With MACE-MPA-0 (machine-learned potential), we obtain for HfMn₈Ta₃ (space group P3m1, no. 156) a second-order elastic constant C44 of 53.10 GPa and a Poisson's ratio (Hill) of 0.372.
In experiments on AgGaS2 (I-42d), the C44 is 24.1 GPa (chalcopyrite, Brillouin scattering), the Poisson's ratio is 0.37 and the Debye temperature is 255 K (T -> 0 K). With PBEsol, we obtain for chalcopyrite silver gallium disulfide a second-order elastic constant C44 of 26.93 GPa, a Poisson's ratio (Hill) of 0.363, a longitudinal sound velocity v_l (polycrystalline) of 4.608 km s⁻¹, a S-wave velocity of the polycrystalline material of 2.137 km s⁻¹ and a Θ_D (elastic) of 260.0 K.